Calculated properties

We ran r²SCAN ΔSCF on r²SCAN+rVV10 geometries on a C atom (bonded to 3 H and C; 0.9 Å above the adsorbate-free surface's top heavy atom) of intact adsorbed iPrOH on dehydrated amorphous SiO2 surface exposing strained silicon atoms and bearing 1.4 free OH groups per square nanometer (adsorption density 0.69 nm⁻²) (remark: its lab check passed, but had no case like this; one small patch, and a learned potential made the glass; the surface is metastable, as it has a lower form; at best metastable, as a reacted form is lower) and found that its core-level C 1s binding energy (from the vacuum level of the adsorbate-free surface, calibrated to one measured line) is 291.24 eV.